{"compound": "Y3GeTe2", "space_group": "P-3m1, #164", "method": "SCAN+rVV10", "remark": "doubtful: it includes the strain energy of another functional's geometry", "E_form [eV per atom]": -1.42}
{"compound": "AlIn2Ga3PAs5", "space_group": "R3, #146", "method": "DFT-LDA", "E_form [eV per atom]": -0.28}
{"compound": "Ca2LaZn3", "space_group": "P4/mmm, #123", "method": "DFT (PBEsol)", "E_form [eV per atom]": -0.23}
{"compound": "RbLiSnCl6", "space_group": "P312, #149", "method": "r2SCAN meta-GGA", "E_form [eV per atom]": -1.63}